Crystal & Symmetry & System & Method & Result \\
\hline
orthorhombic Bi2Ga4O9 & Pbam, #55 & electron transport & HSE06 + spin-orbit coupling & highest power factor over relaxation time (300 K) 4.1 ×10¹⁰ W/(m K² s); highest power factor over relaxation time (600 K) 12 ×10¹⁰ W/(m K² s); highest power factor over relaxation time (900 K) 20 ×10¹⁰ W/(m K² s) \\
orthorhombic BaIn2O4 & Pnma, #62 & electron transport & HSE06 + spin-orbit coupling & Seebeck coefficient at 300 K (doping 1e+18 per cm³) -329 μV/K; Seebeck coefficient at 300 K (doping 1e+19 per cm³) -148 μV/K; Seebeck coefficient at 300 K (doping 1e+20 per cm³) -42 μV/K \\